DFT results

With BEEF-vdW, we obtain for Fe₅Co₂Pt₂Ni (space group P4mm) a mean density of states in a window of roughly ±0.2 eV centred on E_F of 0.801 states/eV per atom, a spin polarisation of the electronic states near the Fermi level of -59.20 % and a maximum local spin moment of 2.888 μB. With DFT (PBEsol), we obtain for Sr₄AuHg₃ (space group Pmm2) (remark: doubtful: it relaxed to a cell whose proportions differ from the given one's by over 8%) a mean density of states in a window of roughly ±0.2 eV centred on E_F of 0.831 states/eV per atom, a G_Hill of 10.67 GPa, a polycrystalline Young's modulus (Hill) of 28.78 GPa, a Poisson's ratio (Hill) of 0.349, a polycrystalline longitudinal sound velocity of 2.454 km s⁻¹ and an aggregate shear-wave velocity V_S of 1.181 km s⁻¹. With r2SCAN meta-GGA, we obtain for CoNiAl₂ (space group P4/mmm) a mean density of states in a window of roughly ±0.2 eV centred on E_F of 0.502 states/eV per atom and a ⟨v_F⟩ of 4.102 10⁵ m/s. With r2SCAN meta-GGA, we obtain for WPd (space group P4/nmm) a mean density of states in a window of roughly ±0.2 eV centred on E_F of 0.995 states/eV per atom and a ⟨v_F⟩ of 2.950 10⁵ m/s. With r2SCAN meta-GGA, we obtain for V₆RuCo (space group Pm-3) (+1% uniaxial strain along [001]) a mean density of states in a window of roughly ±0.2 eV centred on E_F of 0.777 states/eV per atom, a strain-induced change in total energy of 1.281 meV per atom and a uniaxial stress σ (positive in tension) of 3.533 GPa. Calculations on C49 HfGe₂ with optB88-vdW yield a mean density of states in a window of roughly ±0.2 eV centred on E_F of 0.264 states/eV per atom. Calculations on B1 CeN (-1% biaxial strain in the (111) plane) with r2SCAN meta-GGA (remark: doubtful) yield a mean density of states in a window of roughly ±0.2 eV centred on E_F of 1.140 states/eV per atom. With DFT (PBEsol), we obtain for GdCuAl₄Ge₂ (space group R-3m) a mean density of states in a window of roughly ±0.2 eV centred on E_F of 0.241 states/eV per atom, a spin polarisation of the electronic states near the Fermi level of -25.50 %, a G_Hill of 56.27 GPa, a polycrystalline Young's modulus (Hill) of 138.7 GPa, a C11 of 167.6 GPa and a C12 of 55.33 GPa. With LDA+SOC, we obtain for WNb (space group Cmme) a mean density of states in a window of roughly ±0.2 eV centred on E_F of 0.651 states/eV per atom and a ⟨v_F⟩ of 5.924 10⁵ m/s. With rev-vdW-DF2, we obtain for ordered VS₁.₅Se₀.₅ (space group P3m1) (on the lattice of Cr2S3Se) a mean density of states in a window of roughly ±0.2 eV centred on E_F of 0.790 states/eV per atom, a spin polarisation of the electronic states near the Fermi level of -3.47 % and a maximum local spin moment of 0.504 μB. Calculations on CrIrTe (space group Cmcm) (at 2 GPa) with rVV10 yield a mean density of states in a window of roughly ±0.2 eV centred on E_F of 0.443 states/eV per atom. Calculations on W3Mo2N5 (space group Cm) (+1% biaxial strain in the (001) plane, other dimensions held) with rSCAN yield a mean density of states in a window of roughly ±0.2 eV centred on E_F of 0.528 states/eV per atom. Calculations on Ti2CoPtSi2 (space group R3m) with HSE06 hybrid DFT yield a mean density of states in a window of roughly ±0.2 eV centred on E_F of 0.445 states/eV per atom. With r2SCAN meta-GGA, we obtain for V₂B (space group I4/mcm) a mean density of states in a window of roughly ±0.2 eV centred on E_F of 0.570 states/eV per atom. With OFR2, we obtain for CsMg₂Cu₂As₃ (space group Pmmm) a mean density of states in a window of roughly ±0.2 eV centred on E_F of 0.498 states/eV per atom. Calculations on Ta₅Cr₄ (space group I4/mmm) (-3% biaxial strain in the (110) plane) with LAK yield a mean density of states in a window of roughly ±0.2 eV centred on E_F of 0.708 states/eV per atom.